DFT results

At the DFT (PBEsol) level, rhombohedral lutetium aluminum oxide Lu3AlO6 (R-3) shows a net magnetization of 0.0 Bohr magnetons per atom. According to DFT (r2SCAN), tetragonal CrAlSbO6 (P-42_1m) (remark: the magnetic order is undecided) has a net magnetization of 0.2 Bohr magnetons per atom. At the DFT (r2SCAN) level, tetragonal manganese boride Mn3B2 (P4/mbm) shows a net magnetization of 1.1 Bohr magnetons per atom. According to r²SCAN+rVV10, trigonal bismuth tin telluride Bi2Sn2Te5 (P-3m1) has a net magnetization of 0.0 Bohr magnetons per atom. At the DFT (r2SCAN) level, TiRh8 (I4/mmm) shows a net magnetization of 0.0 Bohr magnetons per atom. According to DFT (PBEsol), MnPd3Zn12 (P4/mmm) has a net magnetization of 0.2 Bohr magnetons per atom. According to r²SCAN+U, monoclinic FeZnSi2O6 (C2/c) has a net magnetization of 0.0 Bohr magnetons per atom. According to DFT (r2SCAN), tetragonal ZrNbCu intermetallic (P4/nmm) has a net magnetization of 0.0 Bohr magnetons per atom. According to r²SCAN+rVV10, rhombohedral thallium samarium sulfide TlSmS2 (R-3m) (remark: 4f moments left out) has a net magnetization of 0.0 Bohr magnetons per atom. According to DFT (r2SCAN), Mn3Si2Se6 (P-31c) has a net magnetization of 0.5 Bohr magnetons per atom. According to DFT (r2SCAN), tetragonal TmCoIn5 intermetallic (P4/mmm) (remark: 4f moments left out) has a net magnetization of 0.0 Bohr magnetons per atom. According to DFT (r2SCAN), FeSi-type BeAu has a net magnetization of 0.0 Bohr magnetons per atom. According to r²SCAN+D4, monoclinic C3N3F3 (C2/c) has a net magnetization of 0.0 Bohr magnetons per atom. At the DFT (r2SCAN) level, LiPdH3 (Pm-3m) shows a net magnetization of 0.0 Bohr magnetons per atom. At the DFT (r2SCAN) level, orthorhombic sodium lutetium titanium oxide NaLuTi2O6 (Pmn2_1) shows a net magnetization of 0.0 Bohr magnetons per atom. At the r²SCAN+U level, orthorhombic zinc vanadium oxide ZnV3O8 (Iba2) (remark: the magnetic order is undecided) shows a net magnetization of 0.1 Bohr magnetons per atom.